First-principles data

| Crystal | Case | Method | Remark | ⁷¹Ga quadrupole coupling constant (C_Q) [MHz] |
|---|---|---|---|---|
| amorphous InGaZnO4 (cooled at 270 K/ps) | Ga atom (bonded to 4 O; 3.44 Å from the defect) at an O vacancy holding one H (charge -1; as H on metal; the missing O was bonded to 2 In and 2 Zn; nearest metals Zn at 1.9 Å, In at 2.0 Å, In at 2.5 Å, Zn at 2.8 Å and In at 3.5 Å) | HSE06 on r2SCAN geometries | such values missed their lab check; a learned potential made the glass; metals trap two of the electrons, and in HSE06 such forms are almost never as stable as charge +1; includes a lasting rearrangement of the glass | -12.8 |
| Ga₂O₃ (amorphous) | Ga atom (bonded to 4 O at 1.82 to 1.91 Å) (the higher in coupling of 2 such), quenched sample no. 2, free of defects | HSE06 on r2SCAN geometries | such values missed their lab check; a learned potential made the glass | 22.9 |